{"compound": "BaCr0.5Co0.5P2O7", "space_group": "No. 2", "system": "randomly substituted solid solution", "method": "r2SCAN+U", "average Cr–O bond length [Å]": 2.11, "average Co–O bond length [Å]": 2.07}